DFT results

We ran r2SCAN on an O vacancy with 2 of its neighboring O swapped for 2 N, near the a-SiO2/a-InGaZnO4 interface (3.3 Å deep in a-InGaZnO4, measured from interface 1) (remark: one site in one model; the glass itself may hold the carrier; includes a wider rearrangement of the stack; an unsure charge correction; the same calculation in HSE06 missed its lab check) and found that its transition level above valence band of amorphous InGaZnO4 (+6/+5) is 0.73 eV and its transition level above valence band of amorphous InGaZnO4 (+5/0) is 1.20 eV.